formula	case	method	remark	molecular adsorption energy (negative if bound) [eV]
amorphous Al2O3 surface bearing 7.2 OH groups per nm²	(ethylcyclopentadienyl)(pyrrolyl)ruthenium adsorbed, simulation cell cross-section 1.11 nm²	rev-vdW-DF2//r²SCAN+rVV10	not checked against measurements; one patch of a glass that a learned potential made; the slab has a lower form	-1.84
amorphous SiO2 surface bearing 4.1 OH groups per nm²	MoF6 adsorbed on a full inhibitor layer of acetic acid (bound by AcOH + OH* → C2H3O2* + H2O; 3.4 per nm²), less one molecule per cell,, simulation cell cross-section 1.45 nm²	HSE06-D3(BJ)//r²SCAN+rVV10	not checked against measurements; one patch of a glass that a learned potential made; the slab has a lower form	-0.25
a-Si3N4 slab terminated by NH2 (4.3 nm⁻²) and NH (4.3 nm⁻²)	Hf(NO3)4 adsorbed on a full inhibitor layer of acetylacetone (enol) (bound by Hacac + NH2* → C5H7O2* + NH3; 3.4 per nm²), less one molecule per cell,, simulation cell cross-section 1.16 nm²	optB88-vdW//r²SCAN+rVV10	not checked against measurements; one patch of a glass that a learned potential made; the slab has a lower form	-1.83
Ru(0001) (clean surface)	RuO4 adsorbed on a full inhibitor layer of thiophene (bound by thiophene → C4H4S*; 2.5 per nm²), less one molecule per cell,, simulation cell cross-section 1.57 nm²	r²SCAN+rVV10	not checked against measurements	-3.97
W(110) (clean surface)	(2,4-dimethylpentadienyl)(ethylcyclopentadienyl)ruthenium adsorbed, simulation cell cross-section 1.13 nm²	RPBE//r²SCAN+rVV10	not checked against measurements; crowded by its periodic images; the adsorbed molecule has a nearly broken bond	-0.89